DFT results

Formula & Space group & Theory & Result \\
\hline
YMn2Ga4 & I4/mmm & r²SCAN & Vzz at the Ga nucleus -2.81 ×10²¹ V/m²; Ga quadrupolar asymmetry parameter ηQ 0.92; absolute value of the nuclear quadrupole coupling constant of gallium 11.6 MHz; frequency of the uppermost Ga NQR line 6.59 MHz \\
YZr₅Si₅O₂₄P & C222 & r²SCAN & Vzz at the Y nucleus 6.02 ×10²¹ V/m²; Y quadrupolar asymmetry parameter ηQ 0.53; Vzz at the P nucleus -0.26 ×10²¹ V/m²; P quadrupolar asymmetry parameter ηQ 0.89 \\
NbLa₆O₁₂ & R-3 & r²SCAN & Fermi-level DOS projected onto La 5d orbitals (per eV per La atom) 0.038; Fermi-level DOS projected onto La 4f orbitals (per eV per La atom) 0.083; Fermi-level DOS projected onto Nb 4d orbitals (per eV per Nb atom) 0.010; Fermi-level DOS projected onto O 2p orbitals (per eV per O atom) 0.72 \\
Sn₂Au₃Sb₂ & C2/m & r²SCAN+rVV10 & real permittivity ε′ at 633 nm -16; dielectric loss factor ε″ at 633 nm wavelength 29 \\
HfYLa₂As₄ & P2/m & r²SCAN+rVV10 & ε2^inter(0.5 eV) 2.9; ε2^inter(0.75 eV) 0.87; ε2^inter(1 eV) 0.56; ε2^inter(1.25 eV) 4.0; ε2^inter(1.5 eV) 6.6; ε2^inter(2 eV) 9.3 \\
Sr₃As₄S₉ & Pna2₁ & r²SCAN shifted to the HSE06 gap & refractive index na at 589 nm 2.90; nb(589 nm) 2.83; real part of the refractive index for E ∥ c at 589 nm 2.97 \\
Fr2NaInBr6 & Fm-3m & r²SCAN+rVV10 & first-order pressure coefficient of the electronic gap 57.9 meV/GPa; calculated ∂Eg/∂(ln V) -1.25 eV; calculated direct band gap deformation potential ∂Eg,dir/∂ln V -1.25 eV; modulus of hydrostatic compression 21.5 GPa \\
LiMnPaO5 & C2/c & r²SCAN+U & Vzz at the Li nucleus 0.073 ×10²¹ V/m²; Li quadrupolar asymmetry parameter ηQ 0.20; absolute value of the nuclear quadrupole coupling constant of lithium 0.071 MHz; frequency of the uppermost Li NQR line 0.035 MHz; Vzz at the Mn nucleus -1.92 ×10²¹ V/m²; Mn quadrupolar asymmetry parameter ηQ 0.32 \\